CuPd4Sb in Cmmm, #65 was studied in r²SCAN, where its colour parameter L* equals 80, its CIELAB a* equals 1, its CIELAB yellow-blue coordinate b* equals 9 and its C* equals 9.
Within r²SCAN, Hf4C2Sb in Cmcm, #63 is found to have an electric field gradient Vzz at C of -0.64 ×10²¹ V/m², a η of the EFG at C of 0.00, an electric field gradient Vzz at Sb of -11.7 ×10²¹ V/m², a η of the EFG at Sb of 0.47, a Sb quadrupolar coupling magnitude of 153 MHz and a highest nuclear quadrupole resonance frequency of antimony of 44.1 MHz.
Within r²SCAN, Mg5AgIn4 in P4/mmm is found to have an average Mg Bader charge of 1.45 e, an average Ag Bader charge of -1.80 e and an average In Bader charge of -1.37 e.
BaCu2Al2 in I4/mmm was studied in r²SCAN, where its imaginary part of the interband dielectric function at 3 eV equals 8.7 and its imaginary part of the interband dielectric function at 5 eV equals 4.8.
Ga7Pt4La3 in C2/m, #12 was studied in r²SCAN, where its colour parameter L* equals 82, its CIELAB a* equals 0.00, its CIELAB yellow-blue coordinate b* equals 7 and its C* equals 7.
InCu2RuY4 in R-3m, #166 was studied in r²SCAN, where its closest Y–Ru contact distance equals 2.82 angstrom, its closest Y–Cu contact distance equals 2.95 angstrom and its closest Y–In contact distance equals 3.14 angstrom.
8H-ZnS was studied in GW (G0W0 from r2SCAN), where its calculated Eg equals 3.7 eV. When it is measured, the band gap is 3.83 eV (8H).
Within r2SCAN+rVV10, AuSr2P2 in C2/m, #12 is found to have an interband absorption edge of 0.42 eV, a solar-weighted absorptance of an optically thick sample of 63 %, a light transmittance τv of a 10 nm layer of 36 %, a spectral width of the indefinite-permittivity range of 0.00 eV and a mean interband ε″ (800–2500 nm) of 4.2.
In2BeS4 in I-42m, #121 was studied in r²SCAN, where its electric field gradient Vzz at Be equals 0.036 ×10²¹ V/m², its η of the EFG at Be equals 0.00, its Be quadrupolar coupling magnitude equals 0.046 MHz, its highest nuclear quadrupole resonance frequency of beryllium equals 0.023 MHz, its electric field gradient Vzz at In equals 1.06 ×10²¹ V/m² and its η of the EFG at In equals 0.00.
In2ScY2 in Immm, #71 was studied in r²SCAN, where its imaginary part of the interband dielectric function at 0.5 eV equals 42, its imaginary part of the interband dielectric function at 0.75 eV equals 26, its imaginary part of the interband dielectric function at 1 eV equals 24, its imaginary part of the interband dielectric function at 1.25 eV equals 22, its imaginary part of the interband dielectric function at 1.5 eV equals 19 and its imaginary part of the interband dielectric function at 2 eV equals 12.
La2IBr2 in C2/m was studied in r2SCAN+rVV10, where its resistivity–mean free path product along the worst axis equals 143 ×10⁻¹⁶ Ω m² and its spin polarisation of the current equals -2 %.
Within r²SCAN, Cu2Au3Zn3 in P-62m is found to have an imaginary part of the interband dielectric function at 3 eV of 8.9 and an imaginary part of the interband dielectric function at 5 eV of 5.5.
MnZr6Sb2 in P-62m, #189 was studied in r²SCAN, where its plasma frequency ωp equals 2.03 eV, its √⟨v_F²⟩ equals 2.51 ×10⁵ m/s, its electrical resistivity times electron MFP equals 32.3 ×10⁻¹⁶ Ω m², its ωp,min equals 1.18 eV, its ħω_p (max) equals 3.10 eV and its ρ0λ along the best axis equals 14.0 ×10⁻¹⁶ Ω m².
WTaB2 in Pmc2_1, #26 was studied in r²SCAN, where its colour parameter L* equals 76, its CIELAB a* equals 3, its CIELAB yellow-blue coordinate b* equals 3 and its C* equals 4.
Within r2SCAN+rVV10 shifted to the HSE06 gap, SnInAgTe4 in I-4, #82 is found to have a refractive index n (λ → ∞) of 3.20, an ion-clamped dielectric constant of 10.2, a refractive index at 589 nm of 4.21, an optical anisotropy Δn in the long-wavelength limit of 0.014, a Δn at 589 nm of 0.045 and a direct absorption onset at α = 1 μm⁻¹ of 1.36 eV.
Within r2SCAN+rVV10, Yb3CeS6 in P2_1/m, #11 is found to have an enthalpy of formation of -2.2 eV per atom.